{"formula": "P6₃mc InN(0001)B with a Fm3̄m Ir(111) overlayer, coincidence cell 2", "xc": "r2SCAN+rVV10 with HSE06 band edges", "remark": "this method failed a lab check: a barrier's change between two metals on one substrate", "electron Schottky barrier [eV]": -0.764, "hole Schottky barrier [eV]": 1.45}
{"formula": "interface between Al₂Zr₂O₇ and GaN", "xc": "r2SCAN with hybrid band edges", "remark": "a learned potential made the glass; this method failed a lab check: barrier for electrons", "electron injection barrier [eV]": 1.88}
{"formula": "Ge(100) covered by Li", "xc": "r2SCAN with HSE06 band edges", "electron Schottky barrier [eV]": 0.103, "hole Schottky barrier [eV]": 0.549}
{"formula": "I4̄2d CuAlSe₂(110) with an Im3̄m Fe(110) overlayer", "xc": "r2SCAN+rVV10 with HSE06 band edges", "remark": "this method failed a lab check: a barrier's change between two metals on one substrate", "electron Schottky barrier [eV]": 0.798, "hole Schottky barrier [eV]": 1.51}
{"formula": "Fm-3m Pt(111) on P63mc CdS(0001)A", "measured": "Pt on CdS: Schottky barrier for electrons = 1.1 eV (n-type)", "xc": "r2SCAN+rVV10 with HSE06 band edges", "remark": "this method failed a lab check: a barrier's change between two metals on one substrate", "electron Schottky barrier [eV]": 1.25, "hole Schottky barrier [eV]": 0.942}
{"formula": "P42/mnm IrO2(101) on R-3m MgB9N(10-11)", "xc": "r2SCAN+rVV10 with HSE06 band edges", "remark": "this method failed a lab check: a barrier's change between two metals on one substrate", "electron Schottky barrier [eV]": 1.48, "hole Schottky barrier [eV]": 0.873}
{"formula": "monolayer WSi₂N₄ supported on Y(0001)", "xc": "r2SCAN+rVV10 with HSE06 band edges", "remark": "the sheet didn't stay whole; this method failed a lab check: a barrier's change between two contacts, against spectra", "electron Schottky barrier [eV]": 1.10, "hole Schottky barrier [eV]": 1.60}
{"formula": "InGaP₂(110) covered by Sb", "xc": "r2SCAN with HSE06 band edges", "remark": "this method failed a lab check: a barrier's change between two contacts on one III–V crystal; this method failed a lab check: a barrier's change between two nitrides or other such compounds on Si or Ge", "electron Schottky barrier [eV]": 0.842, "hole Schottky barrier [eV]": 0.891}
{"formula": "F4̄3m BAs(111)A with a Fm3̄m NiSi₂(111) overlayer, coincidence cell 3", "xc": "r2SCAN+rVV10 with HSE06 band edges", "remark": "this method failed a lab check: a barrier's change between two metals on one substrate", "electron Schottky barrier [eV]": 1.38, "hole Schottky barrier [eV]": 0.377}
{"formula": "GaSb(110) covered by WSi₂", "xc": "r2SCAN with HSE06 band edges", "remark": "this method failed a lab check: a barrier's change between two contacts on one III–V crystal; this method failed a lab check: a barrier's change between two nitrides or other such compounds on Si or Ge", "electron Schottky barrier [eV]": 0.264, "hole Schottky barrier [eV]": 0.273}
{"formula": "Fm3̄m GeTe(110) with an I4/mcm Nb₅Si₃(110) overlayer", "xc": "r2SCAN+rVV10 with HSE06 band edges", "remark": "this method failed a lab check: a barrier's change between two metals on one substrate", "electron Schottky barrier [eV]": 0.294, "hole Schottky barrier [eV]": -0.0125}
{"formula": "Fm-3m Co2FeAl(100) on Pnma SrSnO3(010)", "xc": "r2SCAN+rVV10 with HSE06 band edges", "remark": "this method failed a lab check: a barrier's change between two metals on one substrate", "electron Schottky barrier [eV]": 0.547, "hole Schottky barrier [eV]": 3.03}
{"formula": "monolayer InSe supported on Ti(101̄1)", "xc": "r2SCAN+rVV10 with HSE06 band edges", "remark": "the sheet didn't stay whole; this method failed a lab check: a barrier's change between two contacts, against spectra", "electron Schottky barrier [eV]": 0.905, "hole Schottky barrier [eV]": 1.51}
{"formula": "Fm3̄m CaO(100) with a P6₂22 NbSi₂(0001) overlayer", "xc": "r2SCAN+rVV10 with HSE06 band edges", "remark": "this method failed a lab check: a barrier's change between two metals on one substrate", "electron Schottky barrier [eV]": 1.49, "hole Schottky barrier [eV]": 3.83}
{"formula": "amorphous Si0.8B0.2O1.9 on GaN", "xc": "r2SCAN with hybrid band edges", "remark": "a learned potential made the glass; this method failed a lab check: barrier for electrons", "electron injection barrier [eV]": 4.21}
{"formula": "I4₁/amd CaCrO₄(100) with a P6₄22 TaSi₂(101̄0) overlayer", "xc": "r2SCAN+rVV10 with HSE06 band edges", "remark": "this method failed a lab check: a barrier's change between two metals on one substrate", "electron Schottky barrier [eV]": 0.261, "hole Schottky barrier [eV]": 3.30}